Calculated properties

[DFT (PBEsol)] Ba2SH2 (P-3m1, No. 164), under 1.5 GPa pressure: theoretical VBM–CBM gap = 1.94 eV
[RS-DDH] calcium bromide fluoride (F-43m, No. 216): theoretical VBM–CBM gap = 8.52 eV
[r2SCAN meta-GGA] VRuCuAu (Pmmm) (remark: doubtful): theoretical VBM–CBM gap = 0.00 eV
[HSE06 hybrid DFT] ordered TlAuSe1.5S0.5 (Amm2, No. 38) (remark: doubtful): theoretical VBM–CBM gap = 0.46 eV
[HSE06 hybrid DFT] HfPtSi (Pnma): theoretical VBM–CBM gap = 0.00 eV
[vdW-DF-cx] Ni3PdSi4 (Amm2, No. 38): theoretical VBM–CBM gap = 0.00 eV
[HSE06 hybrid DFT] Pb2Na2S3 (C2/m, No. 12), under uniaxial strain of +0.75% in the [001] direction: theoretical VBM–CBM gap = 1.91 eV
[HSE06 hybrid DFT] caesium dichloroiodide (R-3m, No. 166): theoretical VBM–CBM gap = 3.49 eV
[AM05] gallium(III) oxide (R3m, No. 160), (0001) biaxial strain, ε = -1.5%: theoretical VBM–CBM gap = 2.26 eV; vs expt.: unstrained Ga2O3 (β, monoclinic): band gap = 4.8 eV (approximate)
[vdW-DF2] bismuth(III) oxide (R-3c, No. 167): theoretical VBM–CBM gap = 2.08 eV; vs expt.: Bi2O3 (δ): band gap = 2.75 eV (indirect)
[DFT (PBEsol)] Mn2La2O3S2 (I4/mmm, No. 139) (remark: not the ground state): theoretical VBM–CBM gap = 0.00 eV
[DFT-LDA] PbSr4Te3Se2 (Cm, No. 8): theoretical VBM–CBM gap = 1.84 eV
[HSE06+D3(BJ)] Zn3CuO4 (Pm-3m): theoretical VBM–CBM gap = 0.00 eV
[DFT-LDA] Ti3GaN2 (P63/mmc): theoretical VBM–CBM gap = 0.00 eV
[WC+SOC] L12 ZrPt3 (Pm-3m): theoretical VBM–CBM gap = 0.00 eV
[HSE06 hybrid DFT] rocksalt strontia (Fm-3m, No. 225): theoretical VBM–CBM gap = 4.79 eV; vs expt.: band gap = 5.9 eV (rock-salt)